First-principles data

formula; space group; method; mean atomic volume [Å³ per atom]
rubidium hexafluoridobromate(V); #166; PET-OMat-S (machine-learned potential); 18
Sr4Ga6O12Te; #217; GGA-PBEsol; 19